Ag5Au5Zn2 in C2/m by RPBE (remark: +0.72 eV on another face) => adsorption energy of atomic oxygen at the GGA-RPBE level 1.13 eV
(110)-oriented Co$_2$VSi surface in Fm$\bar{3}$m by RPBE => adsorption energy of atomic oxygen at the GGA-RPBE level -1.37 eV, adsorption energy of atomic carbon at the GGA-RPBE level 1.05 eV, carbon adsorption energy minus oxygen adsorption energy calculated with the RPBE functional 2.42 eV
ScTi$_4$N$_5$ in Immm by RPBE => adsorption energy of atomic oxygen at the GGA-RPBE level -0.469 eV
(010)-oriented ordered Zr$_{0.75}$Ti$_{0.25}$C surface in Cmmm, slab: large by RPBE => adsorption energy of atomic oxygen at the GGA-RPBE level -0.261 eV
(131)-oriented Ni$_5$O$_6$ surface in C2/m, slab: large by RPBE => adsorption energy of atomic oxygen at the GGA-RPBE level 2.67 eV
(110)-oriented Heusler Co$_2$FeGe surface by RPBE => adsorption energy of atomic oxygen at the GGA-RPBE level 0.03 eV, adsorption energy of atomic carbon at the GGA-RPBE level 1.77 eV, carbon adsorption energy minus oxygen adsorption energy calculated with the RPBE functional 1.73 eV
Ta$_2$Nb in P$\bar{3}$m1 by RPBE => adsorption energy of atomic oxygen at the GGA-RPBE level -2.332 eV
Ta5Ge2As in I4/mcm, slab: large by RPBE (remark: −2.36 eV on another face) => adsorption energy of atomic oxygen at the GGA-RPBE level -2.995 eV
gadolinium nickelate (GdNiO$_3$) in Pnma, (121)-oriented surface by RPBE => adsorption energy of atomic oxygen at the GGA-RPBE level 1.216 eV, OOH adsorption energy (RPBE) 3.14 eV, DFT-RPBE adsorption energy of atomic oxygen minus that of OOH -1.92 eV
(011)-oriented Mg$_6$NiO$_8$ surface in Cmmm by RPBE => adsorption energy of atomic oxygen at the GGA-RPBE level 2.74 eV, adsorption energy of atomic chlorine at the GGA-RPBE level 0.93 eV, oxygen adsorption energy minus chlorine adsorption energy calculated with the RPBE functional 1.81 eV
(0001)-oriented SrNi$_3$Ge$_2$ surface in P6$_3$/mmc by RPBE => adsorption energy of atomic oxygen at the GGA-RPBE level -1.168 eV
(100)-oriented YFeSi surface in P4/nmm, slab: large by RPBE (remark: relaxed again to a c axis 8% shorter than its try's) => adsorption energy of atomic oxygen at the GGA-RPBE level -2.04 eV